{"compound": "Ba2Sm2Mn4O11", "space_group": "P2", "method": "r2SCAN", "volume per atom [Å3/atom]": 12.5}
{"compound": "Zn3Bi", "space_group": "P3", "method": "r²SCAN+rVV10", "volume per atom [Å3/atom]": 21.2}
{"compound": "Hg5W18O54", "space_group": "Cm", "method": "HSE06", "formation energy per atom [eV per atom]": -1.95}
{"compound": "Zr2SnO2", "space_group": "I4/mmm", "method": "r2SCAN", "formation energy per atom [eV per atom]": -2.35}
{"compound": "Mo2O5 (molybdenum(V) oxide)", "space_group": "P-1", "method": "r²SCAN+U", "ρ_calc [g/cm³]": 4.17, "energy relative to the most stable decomposition products [meV atom⁻¹]": 33}
{"compound": "La2CuGaO6", "space_group": "R32", "method": "r²SCAN+U", "calculated bandgap [eV]": 1.10}
{"compound": "LiSr3Ni2N3", "space_group": "Cccm", "system": "double counting: fixed, bands: r2scan, kelvin: 600", "method": "r²SCAN+DMFT at 600 K with a fixed double counting", "magnetic-ion PDOS normalized to the total DOS at the poorer DMFT gap edge (0 when the gap is absent or determined by a wide band) [%]": 0.00}
{"compound": "Er2Mn3Al", "space_group": "R-3m", "method": "r2SCAN", "bulk modulus K [GPa]": 66}
{"compound": "MgCoPdO3", "space_group": "P3m1", "method": "r²SCAN+U", "ρ_calc [g/cm³]": 6.60, "energy relative to the most stable decomposition products [meV atom⁻¹]": 35, "electronic density of states at the Fermi level N(EF) [per eV per atom]": 0.16}
{"compound": "Zn2In2NbN5", "space_group": "P2_1", "method": "r2SCAN", "formation energy per atom [eV per atom]": -0.40}
{"compound": "Ga2AlB3", "space_group": "Immm", "method": "r2SCAN", "volume per atom [Å3/atom]": 14.5}
{"compound": "Zn2P2S6 (zinc hexathiohypodiphosphate)", "space_group": "C2/m", "method": "r²SCAN+rVV10", "bulk modulus K [GPa]": 36}
{"compound": "In12P10S3", "space_group": "R3", "system": "light: lamp, lifetime: 1, gap: HSE06, bands: semilocal", "method": "AMSET (on r²SCAN's bands)", "electron mobility in the cell [cm2/V·s]": 1062.1, "hole mobility in the cell [cm2/V·s]": 82.6}
{"compound": "LiMgCo3Sn3", "space_group": "P-3m1", "method": "r2SCAN", "energy relative to the most stable decomposition products [meV atom⁻¹]": 125, "electronic density of states at the Fermi level N(EF) [per eV per atom]": 0.41}
{"compound": "Ag2Zn2O5", "space_group": "P2/c", "method": "r2SCAN", "ρ_calc [g/cm³]": 6.49, "energy relative to the most stable decomposition products [meV atom⁻¹]": 92, "cohesion energy [eV per atom]": 3.25}
{"compound": "MgBeTe2", "space_group": "P3", "method": "r²SCAN+rVV10", "formation energy per atom [eV per atom]": -0.70}
{"compound": "Al4TaNb3O16", "space_group": "Pm", "method": "r2SCAN", "bulk modulus K [GPa]": 195}
{"compound": "SrGeRuO5", "space_group": "C2/c", "method": "r2SCAN", "formation energy per atom [eV per atom]": -2.00}
{"compound": "ScBe2B12", "space_group": "Fm-3m", "method": "r2SCAN", "bulk modulus K [GPa]": 230}
{"compound": "V2NiH6", "space_group": "Cm", "method": "r2SCAN", "site magnetic moment (max.) [Bohr magnetons]": 1.35, "magnetic polarization J [T]": 0.00, "spin polarization ratio at the Fermi energy (absolute value) [%]": 0.00}
{"compound": "MgInN", "space_group": "P4/nmm", "method": "r2SCAN", "formation energy per atom [eV per atom]": -0.51}
{"compound": "Ba3Ir2O9", "space_group": "P6_3/mmc", "method": "r2SCAN", "remark": "the magnetic order is undecided", "total magnetic moment per atom [μB/atom]": 0.00}
{"compound": "Ni2Pd6Te", "space_group": "Cmmm", "method": "PBEsol", "bulk modulus K [GPa]": 172}
{"compound": "CaSn2", "space_group": "R-3m", "method": "PBEsol", "ρ_calc [g/cm³]": 5.03, "energy relative to the most stable decomposition products [meV atom⁻¹]": 35, "electronic density of states at the Fermi level N(EF) [per eV per atom]": 0.21}